First-principles data

With r2SCAN on r2SCAN+rVV10 geometries, we obtain for one NH3 molecule in amorphous SiO$_2$ (densified) (at the migration bottleneck of one glass model, inside a ring with 8 Si and 8 O members, centred 1.74 Å from the nearest atom before gas insertion, tightest contact 1.82 Å from guest H to host O) (remark: not checked against measurements; the glass is a bond-switching model; one of the path's saddles is unconfirmed, so the barrier may be too low; a lower path may be missing) an energy barrier for permeation from the gas phase to the highest saddle point on the most favourable path through the glass of 1.21 eV and a diffusion energy barrier ΔE$_{diff}$ (top of the easiest pathway through the glass, with the lowest-energy site as zero) of 1.56 eV.